formula & symmetry & system & functional & calculated band gap E_g [eV] & lab value \\
\hline
Te₂Ta₂O₉ & Fdd2 & using the Te₂V₂O₉ cell parameters & HSE06 & 3.93 & - \\
MgZnO2 & Cm & -0.5% biaxial strain in the (010) plane & PBEsol & 1.78 & Mg0.5Zn0.5O (alloy): band gap = 4.5 eV (film, metastable solid solution) \\
ScGe2SbTe5 & P3m1 & +1.5% biaxial strain in the (0001) plane & GLLB-SC & 0.69 & - \\
β-SnS & Cmcm & - & HSE06@PBE & 0.66 & SnS (orthorhombic): band gap = 1.09 eV (indirect, bulk) \\
YAgOS & I-4m2 & - & LDA & 0.00 & - \\
AlGe2TaO6 & Fm-3m & - & PBE0@PBE & 3.82 & - \\
OsCoSb₄ & P2/m & biaxial ε_∥ = +1%, (001) plane & PBE & 0.00 & - \\
lead(II) selenide (PbSe) & - & two-dimensional (2D) nanosheet, under an in-plane biaxial strain of +2.4% & HSE06@PBE & 1.74 & - \\
InGa3Se4 & P3m1 & +1% biaxial strain in the (0001) plane & revPBE+D3(BJ) & 0.45 & - \\
V₂MnCoAs₂ & R3m & biaxial ε_∥ = -1.5%, (11-20) plane & HSEsol & 1.07 & - \\
Al2PAs & R3m & at 1.5 GPa & GW (G0W0 from PBE) & 2.02 & - \\
Cd2Zn2S3Se & R3m & +3% uniaxial strain along [0001] & r²SCANh & 1.30 & - \\